First-principles data

We ran r2SCAN+rVV10 on In2GaLaO6 (R3, no. 146) and found that its formation energy from the elements is -2.39 eV atom⁻¹.
When NbPI (P-6m2, no. 187) is calculated with PBE+D3(BJ), the formation energy from the elements is -0.29 eV atom⁻¹.
We ran SevenNet-0 (machine-learned potential) on ordered MgHf0.5Ti0.5O3 (I4mm, no. 107) and found that its formation energy from the elements is -2.82 eV atom⁻¹.
When AlIn6N5As2 (R3m, no. 160) is calculated with GGA-PBEsol, the formation energy from the elements is 0.03 eV atom⁻¹.
When ordered GaP0.5As0.5 (R3m, no. 160) is calculated with PET-OMat-S+D3(BJ) (machine-learned potential), the formation energy from the elements is -0.34 eV atom⁻¹.
We ran GGA-PBE on PbGeSe2 (P4/mmm, no. 123) and found that its formation energy from the elements is -0.32 eV atom⁻¹.
We ran GGA-PBE on zinc-blende silicon carbide and found that its formation energy from the elements is -0.24 eV atom⁻¹. In the lab, SiC (F-43m) shows a formation enthalpy of -65.3 kJ/mol (β, cubic, 298 K).
We ran GGA-PBEsol on WHf3O8 (C222, no. 21) and found that its formation energy from the elements is -3.06 eV atom⁻¹.
When Mo2FeMgO8 (C2/m, no. 12) is calculated with PBE+U, the formation energy from the elements is -2.21 eV atom⁻¹.
When ScInCd3O6 (R3m, no. 160) is calculated with GGA-PBE (remark: doubtful: it includes the strain energy of another functional's geometry), the formation energy from the elements is -1.68 eV atom⁻¹.
When hexagonal GaPtMn (P63/mmc, no. 194) is calculated with GGA-PBE, the formation energy from the elements is -0.45 eV atom⁻¹.
We ran GGA-PBEsol on InGa2AlO6 (R3) and found that its formation energy from the elements is -2.15 eV atom⁻¹.